DFT results

We ran HSE on a vacancy on the Si site near the SiO2-on-4H-SiC(11-20) interface (in 4H-SiC, d = 2.3 Å from interface 1, site CN = 4 (C)) (remark: one site in one model; the defect moves or rebonds away from this site; its rebonding leaves an atom further out short of a bond; this method missed its lab check) and found that its E_t − E_v (+2/+1), 4H-SiC is 1.10 eV, its ε(+2/+1) relative to the conduction band minimum of 4H-SiC, measured downward is 2.03 eV, its thermodynamic transition level ε(+2/+1) relative to the valence band maximum of amorphous SiO2 is 3.50 eV and its E_C − E_t (+2/+1, a-SiO2) is 3.97 eV.